DFT-HSE06 gives Ni$_{Pd}$ (next to 1 In, 6 Pd and 7 Ti) in trigonal Ti-Pd-In compound Ti$_{2}$Pd$_{3}$In (P$\bar{3}$m1) (1 out of 18) a mean density of states in a window of roughly ±0.4 eV centred on E$_{F}$ of 0.568 states/eV per atom.
DFT-PBEsol gives Sb substituting for Fe in FeGe2 (I4/mcm) (1 in 8) a mean density of states in a window of roughly ±0.4 eV centred on E$_{F}$ of 0.587 states/eV per atom, a spin polarization P close to the Fermi level of -17.71 %, a total spin moment per cell of 5.116 μ_B and a maximum atom-resolved spin moment of 1.576 μ_B.
optB88-vdW predicts that Au$_{Ga}$ (4-fold site) in tetragonal Sr-Zn-Ga-Al compound Sr$_{2}$ZnGa$_{3}$Al$_{4}$ (P$\bar{4}$m2) (1 out of 12) has a mean density of states in a window of roughly ±0.4 eV centred on E$_{F}$ of 0.265 states/eV per atom.
optB88-vdW predicts that cubic Ta-W-Mo compound TaW$_{2}$Mo (Fm$\bar{3}$m) has a mean density of states in a window of roughly ±0.4 eV centred on E$_{F}$ of 0.464 states/eV per atom.
DFT-PBEsol gives trigonal Hf-Pd-Al compound HfPd$_{3}$Al$_{2}$ (P$\bar{3}$m1) a mean density of states in a window of roughly ±0.4 eV centred on E$_{F}$ of 0.462 states/eV per atom.
DFT-PBEsol gives Va$_{Mg}$[0] in tetragonal Mg-Cr-Pd compound MgCrPd$_{6}$ (P4/mmm) (32-atom simulation cell) a mean density of states in a window of roughly ±0.4 eV centred on E$_{F}$ of 1.062 states/eV per atom, a total spin moment per cell of 0.000 μ_B and a maximum atom-resolved spin moment of 2.874 μ_B.
BLYP gives cubic Zr-Fe-Au compound ZrFe$_{4}$Au (F$\bar{4}$3m) a mean density of states in a window of roughly ±0.4 eV centred on E$_{F}$ of 0.947 states/eV per atom, a spin polarization P close to the Fermi level of -40.75 % and a maximum atom-resolved spin moment of 2.094 μ_B.
r²SCAN-L predicts that Bi substituting for Hf in HfZrTiTe6 (P3m1) (1 in 4) has a mean density of states in a window of roughly ±0.4 eV centred on E$_{F}$ of 0.403 states/eV per atom.
r²SCAN+rVV10 predicts that Nb$_{V}$ (15-fold site) in D88 pentavanadium trisilicide (1 out of 20) (remark: doubtful) has a mean density of states in a window of roughly ±0.4 eV centred on E$_{F}$ of 0.693 states/eV per atom.
r²SCAN+SOC gives rhombohedral Sr-La-Mg-In compound Sr$_{2}$La$_{2}$MgIn$_{3}$ (R3m) a mean density of states in a window of roughly ±0.4 eV centred on E$_{F}$ of 0.657 states/eV per atom.
OFR2 predicts that Re$_{Ge}$ in beta-molybdenum digermanide (1 out of 18) has a mean density of states in a window of roughly ±0.4 eV centred on E$_{F}$ of 0.397 states/eV per atom.
v2-sregTM predicts that Va$_{Al}$[0] (8-fold site) in tetragonal Sc-Mo-Al compound Sc$_{4}$MoAl$_{3}$ (I4/mmm) (32-atom simulation cell) has a mean density of states in a window of roughly ±0.4 eV centred on E$_{F}$ of 0.679 states/eV per atom.
DFT-r2SCAN predicts that orthorhombic Ag-Cu-Al compound Ag$_{2}$Cu$_{7}$Al$_{3}$ (Imm2) has a mean density of states in a window of roughly ±0.4 eV centred on E$_{F}$ of 0.270 states/eV per atom.
DFT-HSE06 gives C$_{i}$[0] in rhombohedral Y$_{8}$CP$_{3}$Se$_{3}$ (R$\bar{3}$m) (30-atom simulation cell) a mean density of states in a window of roughly ±0.4 eV centred on E$_{F}$ of 0.338 states/eV per atom.
HLE17 predicts that Va$_{Sr}$[0] in cubic Sr-Y-Pb compound SrYPb$_{6}$ (Fm$\bar{3}$m) (32-atom simulation cell) has a mean density of states in a window of roughly ±0.4 eV centred on E$_{F}$ of 0.517 states/eV per atom.
SG4 gives Va$_{O}$[0] (next to 2 Ga and 4 Mg) in tetragonal magnesium copper gallium oxide Mg$_{6}$CuGaO$_{8}$ (P4/mmm) (32-atom simulation cell) a mean density of states in a window of roughly ±0.4 eV centred on E$_{F}$ of 0.086 states/eV per atom.
DFT-PBEsol predicts that Ti$_{Ta}$ in trigonal tantalum disilicide (P3$_{1}$12) (1 out of 9) has a mean density of states in a window of roughly ±0.4 eV centred on E$_{F}$ of 0.305 states/eV per atom.
TM gives Va$_{Sc}$[0] in cubic scandium vanadium fluoride ScVF$_{6}$ (Fm$\bar{3}$m) (32-atom simulation cell) a mean density of states in a window of roughly ±0.4 eV centred on E$_{F}$ of 0.252 states/eV per atom, a spin polarization P close to the Fermi level of 98.11 %, a total spin moment per cell of 5 μ_B and a maximum atom-resolved spin moment of 1.835 μ_B.
r²SCAN+rVV10 gives Ca$_{Fe}$ in linzhiite (iron disilicide) (1 out of 8) a mean density of states in a window of roughly ±0.4 eV centred on E$_{F}$ of 0.298 states/eV per atom, a spin polarization P close to the Fermi level of 40.54 %, a total spin moment per cell of 4.352 μ_B and a maximum atom-resolved spin moment of 0.908 μ_B.
DFT-r2SCAN gives monoclinic titanium gallium germanide Ti$_{2}$GaGe$_{3}$ (Pm) a mean density of states in a window of roughly ±0.4 eV centred on E$_{F}$ of 0.330 states/eV per atom.
DFT-r2SCAN predicts that Ru3As2 (P-3m1) has a mean density of states in a window of roughly ±0.4 eV centred on E$_{F}$ of 0.642 states/eV per atom.
DFT-PBEsol gives Zn$_{Pd}$ in L12 FePd$_{3}$ (Pm$\bar{3}$m) (1 out of 24) a mean density of states in a window of roughly ±0.4 eV centred on E$_{F}$ of 1.000 states/eV per atom, a spin polarization P close to the Fermi level of -55.58 %, a total spin moment per cell of 33.49 μ_B and a maximum atom-resolved spin moment of 3.318 μ_B.
DFT-HSE06 predicts that a neutral La vacancy (site 1 of 5) in La12Y3In (P4/mmm) (32-atom cell) (remark: doubtful: the cells may differ in a second way, such as a distortion that only some of them made, so their differences needn't come from the stated change) has a mean density of states in a window of roughly ±0.4 eV centred on E$_{F}$ of 1.042 states/eV per atom.
r²SCAN+D3(BJ) gives Te substituting for Se (site 1 of 4) in 4H-NbSe2 (P-6m2) (12.5% Te) a mean density of states in a window of roughly ±0.4 eV centred on E$_{F}$ of 0.733 states/eV per atom.